With RPBE, we obtain for a (0 0 1)-oriented surface of plutonium zirconium antimonide (PuZrSb) (space group I4/mmm) (remark: on (001), nearest to Pu) a dissociative chemisorption energy of CH₄ with fragments on neighbouring sites at the RPBE level of 0.83 eV.